{"compound": "Y2PTe", "space_group": "R-3m", "method": "HSE06 hybrid DFT", "volume [Å³/atom]": 25.6}